formula; symmetry; case; functional; remark; boron-11 hyperfine tensor eigenvalue closest to zero [MHz]; ¹¹B principal hyperfine component A2 (intermediate in magnitude) [MHz]; principal ¹¹B hyperfine coupling constant with the largest absolute value [MHz]; core contribution to A_iso(¹¹B) [MHz]
h-BN; P63/mmc; Be on B's site next to a vacancy of N, at the measured lattice, charge -1, spin 1/2, about C2v symmetry, nucleus: B with 3 N at 1.43 to 1.44 Å, 2.47 Å from the atom with the most spin; hybrid DFT (HSE06); in a test radical the isotropic part was over 25% off the all-electron value; 0.35; 1.58; 11.2; -5.77